First-principles data

According to HSE06 on r2SCAN geometries, a Ga atom (neighbours O at 1.84, 1.85, 1.89 and 1.92 Å; nearest metal Ga at 3.14 Å; 4.67 Å from the defect) at an O vacancy (charge +1; the missing O was bonded to 2 Ga and 1 Zn; nearest metals Ga at 1.9 Å, Zn at 1.9 Å, Ga at 2.5 Å, Zn at 3.0 Å and Ga at 3.4 Å) in amorphous GaZnO_x (Ga/Zn = 1/1) (remark: a learned potential made the glass; this form is never the stable one in HSE06) has a s-like net spin within the atom's PAW radius of 0.001 electrons, an atomic p spin population (PAW sphere) of 0.002 electrons and a l = 2 spin population in the atom's PAW augmentation sphere of 0.001 electrons.
At the binary-encounter-Bethe (BEB) theory on Hartree-Fock orbitals with an ωB97M-V threshold level, gaseous YS (name: yttrium monosulfide) (remark: not checked against measurements; Hartree-Fock's electronic state may differ from DFT's) shows a total cross section for ionization by electron impact at 8 eV of 0.707 Å², a total cross section for ionization by electron impact at 10 eV of 2.27 Å², a total cross section for ionization by electron impact at 12 eV of 4.20 Å², a total cross section for ionization by electron impact at 15 eV of 6.44 Å², a total cross section for ionization by electron impact at 20 eV of 8.73 Å² and a total cross section for ionization by electron impact at 30 eV of 10.7 Å².
According to r²SCAN, Ga on the N site (Ga_N) in GaN (gallium nitride) (defect charge of +4) has a Bader charge of one Ga atom 0.7 Å from the defect center of 0.61 e, an average partial charge from Bader analysis of 2 gallium atoms 2.3 Å away from the defect center of 1.43 e, a Bader charge of one Ga atom 2.5 Å from the defect center of 1.50 e, an average partial charge from Bader analysis of 2 nitrogen atoms 2.6 Å away from the defect center of -1.60 e, a Bader charge of one Ga atom 2.9 Å from the defect center of 1.50 e and an average partial charge from Bader analysis of 2 nitrogen atoms 2.9 Å away from the defect center of -1.58 e.
At the harmonic transition-state theory on r2SCAN+rVV10//rev-vdW-DF2 level, the dissociation of adsorbed CCH2CH2C into adsorbed CCH2CHC and H on Ir(211) (remark: the same calculation in rev-vdW-DF2 missed its lab check on barriers) shows a log₁₀ of the forward rate constant k_f (s⁻¹) at 200 °C of 4.9, a log₁₀ of the forward rate constant k_f (s⁻¹) at 300 °C of 6.4, a log₁₀ of the forward rate constant k_f (s⁻¹) at 400 °C of 7.4 and a log10 of the reverse rate constant in s⁻¹ at 300 °C, per site at unit coverages of 3.6.
According to harmonic transition-state theory on optB88-vdW//rev-vdW-DF2, CH2C(CH2)N(ads) → CH2C(CH)N(ads) + H(ads) on Al-terminated θ-phase CuAl2(001) (remark: the same calculation in rev-vdW-DF2 missed its lab check on barriers; the surface itself rearranges) has a log₁₀ of the forward rate constant k_f (s⁻¹) at 200 °C of -6.1, a log₁₀ of the forward rate constant k_f (s⁻¹) at 300 °C of -2.7, a log₁₀ of the forward rate constant k_f (s⁻¹) at 400 °C of -0.4 and a log10 of the reverse rate constant in s⁻¹ at 300 °C, per site at unit coverages of 4.5.
At the PBEsol ΔSCF on HSE06 geometries level, an O atom (bonded to 4 Hf at 2.10 to 2.45 Å; 2.4 Å from the defect's centre; 2.5 Å into the monoclinic HfO2 from the interface) at an O vacancy (charge +1; spin moment 1 μB; 1.5 Å into the monoclinic HfO2 from the interface) in a stack of monoclinic HfO2(001) on amorphous SiO2 (remark: atoms' shifts narrowly missed their lab check; one small model of the interface) shows an initial-state O 1s binding-energy shift with respect to the mean peak position inside the monoclinic HfO2 without the defect of 0.85 eV and a final-state binding-energy shift ΔE_final of O 1s w.r.t. the interior average of pristine monoclinic-phase HfO2 of -0.15 eV.
According to ωB97M-V/C-PCM//B3LYP-D4, the aqueous cleavage of the Si-N bond of SiCl(OH)2-NHSiH3 (a cluster model of nitride with leftover Cl) by F⁻ (3 further explicit waters, etchant at 1 mol/L, associative path) (remark: this method missed its lab check) has a ΔG of the reactant complex vs. separated reactants (25 °C) of 3.1 kJ/mol, an activation free energy from the separated reactants to the first transition state (Si–F bond formation) at 25 °C of 21.8 kJ/mol, a Gibbs free energy of the intermediate (adduct) relative to the separated reactants at 25 °C of -22.6 kJ/mol, a G_rel of the second TS (Si–N bond rupture with 2 H transfers, 25 °C, isolated reactants = 0) of 71.1 kJ/mol and a Gibbs free energy of the product complex relative to the separated reactants at 25 °C of -39.7 kJ/mol.
At the harmonic transition-state theory on optB88-vdW//rev-vdW-DF2 level, the reaction CH3CH(CH3)O* → CH3C(CH3)O* + H* on Ru(0001) (remark: the same calculation in rev-vdW-DF2 missed its lab check on barriers) shows a log₁₀ of the forward rate constant k_f (s⁻¹) at 200 °C of 5.4, a log₁₀ of the forward rate constant k_f (s⁻¹) at 300 °C of 6.8, a log₁₀ of the forward rate constant k_f (s⁻¹) at 400 °C of 7.7 and a log10 of the reverse rate constant in s⁻¹ at 300 °C, per site at unit coverages of 7.5.
As measured, ZnO (P63mc) has a defect level above the valence band of 0.86 eV (for Li, acceptor, Li on Zn site, from modelling resistivity above 400 K, temperature-dependent resistivity). According to HSE, Li on Zn's site in wurtzite ZnO (P63mc) (in its lowest form at each charge) (remark: not checked against measurements) has a transition level ε(0/−1) measured from the VBM of 0.22 eV, a pressure dependence of the (0/-1) level above E_V, d(E_T − E_V)/dP of 2 meV/GPa and a pressure coefficient of E_C − ε(0/-1) of 14 meV/GPa.
At the LAK on r2SCAN geometries level, a Ga atom (bonded to 5 O; 3.71 Å from the defect) at an O vacancy holding two H (charge 0; as two H on metals; the missing O was bonded to 1 In and 2 Ga; nearest metals Ga at 1.9 Å, Ga at 2.0 Å, In at 2.2 Å, In at 3.2 Å and Ga at 3.2 Å) in amorphous InGaO_x (In/Ga = 1/1) (remark: such values missed their lab check; a learned potential made the glass) shows a ⁷¹Ga quadrupolar coupling constant C_Q of 16.5 MHz.
At the BEEF-vdW on rev-vdW-DF2 geometries level, an ordered monolayer of the thiol C11H22S (R-SH → RS* + H*, R = undec-10-enyl, H* on a surface anion) on bare α-Al2O3(0001) (remark: this kind of calculation missed its lab check) shows an optimal packing density among 2.56, 3.41 and 5.11 (lowest energy per molecule) of 2.56 molecules/nm².
At the r²SCAN level, an O atom (bonded to 2 In and 1 Ga at 1.82 to 2.10 Å) in amorphous InGaO_x (In/Ga = 3/1) (melt-quench model no. 2, without defects) (remark: such values missed their lab check; a learned potential made the glass) shows a ¹⁷O quadrupolar coupling constant C_Q of 4.67 MHz and a quadrupolar asymmetry parameter η_Q of 0.33.